DFT results

CdHg2Zn3Te6 (cadmium mercury zinc telluride) (Pm) by MGGAC -> calculated max. energy gap near EF 1.611 eV, calculated E_LUMO − E_HOMO 1.611 eV
Cs2MgCdP2 (cesium magnesium cadmium phosphide) (P-4m2), neutral Cs_i center, 24-atom cell, from the pure elements by PBEsol+D3(BJ) (remark: doubtful: it includes the strain energy of another functional's geometry) -> formation energy E_f 2.4 eV
Y2ScAs2 (yttrium scandium arsenide) (P4/mbm), Al_As center, 1 in 12 by r2SCAN -> electronic density of states near the Fermi level (within about 0.4 eV) 0.641 states/eV per atom
K2VBr6 (potassium vanadium bromide) (Fm-3m) by BEEF-vdW (remark: doubtful: it includes the strain energy of another functional's geometry) -> formation energy per atom -1.4 eV/atom
In5Ga2As7 (indium gallium arsenide) (I-4m2) by HSE06 -> calculated max. energy gap near EF 0.509 eV, calculated E_LUMO − E_HOMO 0.509 eV
Hf2Zr2Al3 (Cmmm), neutral Hf vacancy, 28-atom cell, from the pure elements by N12 (remark: doubtful: it includes the strain energy of another functional's geometry) -> formation energy E_f 2.6 eV
SrCaZn2Cl8 (strontium calcium zinc chloride) (I-4) by MS0 (remark: doubtful) -> direction-averaged hole mass mh (harmonic mean) 1.744 mₑ
Pb4SnSSe4 (C2/m), (010) surface, 8.5 Å film by MACE-MPA-0 (machine-learned potential) -> surface energy per unit area 0.2 J/m2
16H polytype of CdI2 (P63mc), sheet, 3 layers by HSE06+D3 -> calculated band gap Eg 3.4 eV [measured: bulk CdI2 (phase not stated): band gap = 3.1 eV (bulk)]
Ag5Sn (C2/m), (100) surface, 9.5 Å film by HISS (remark: doubtful) -> electronic density of states near the Fermi level (within about 0.2 eV) 0.296 states/eV per atom
CuSnBiTe3 (copper tin bismuth telluride) (P21/m), (010) surface plane, 8.5 Å film by sX-LDA -> calculated min. direct gap 1.375 eV
BaCuBiSe3 (barium copper bismuth selenide) (P21/m), (010) surface plane, 4.2 Å film by PBEsol -> surface energy per unit area 0.4 J/m2
ordered Hf0.5Ti0.5Se2, freestanding sheet by HSEsol -> calculated band gap Eg 0.6 eV
Tl2SnF2Br4 (C2/m) by r²SCAN+rVV10 -> direction-averaged hole mass mh (harmonic mean) 1.010 mₑ
K2TeCl4I2 (I4/mmm) by WC -> volume per atom 34 Å^3/atom
Cr2Hf2C3 (chromium hafnium carbide) (R3m), Sc_Hf center (3-fold site), 12.5% Sc by SOGGA -> electronic density of states near the Fermi level (within about 0.4 eV) 0.535 states/eV per atom, total spin magnetic moment of the cell 0.002 Bohr magnetons, maximum atom-resolved spin moment 0.006 Bohr magnetons
Sc-Zn-Al compound Sc3Zn4Al2 (C2/m), (001) surface plane, 7.3 Å film by PBEsol -> electronic density of states near the Fermi level (within about 0.2 eV) 0.673 states/eV per atom
Rb2NaIrBr6 (P-3m1), (10-10) surface, 19.1 Å film by r²SCAN+SOC -> calculated min. direct gap 1.880 eV
vacancy-ordered double perovskite Rb2SnCl6, Sr_Rb center, 1 in 8 by PBEsol (remark: doubtful: a label or description may not fit the structure that was computed) -> average distance from the dopant site to its 12 nearest neighbors 3.420 angstrom
Zr6O11 (zirconium oxide) (Pmm2), Nb_Zr center (site 3 of 6), 16.7% Nb by PBEsol -> calculated max. energy gap near EF 2.205 eV, calculated E_LUMO − E_HOMO 0.000 eV
Ti-Co compound Ti3Co (Cmcm) by PBEsol -> electronic density of states near the Fermi level (within about 0.4 eV) 1.294 states/eV per atom
Mg-Ta-Ir compound MgTaIr2 (P4/mmm) by r2SCAN -> volume per atom 16 Å^3/atom
Ni-Cu-Zn-Al compound NiCuZnAl (F-43m) by r2SCAN -> formation energy per atom -0.3 eV/atom
Y6Mn2Al2PS13 (P1) by PBEsol (remark: not the ground state; doubtful: the moment doesn't fit the electron count, so bands are partly filled on this k-mesh) -> calculated E_LUMO − E_HOMO 0.000 eV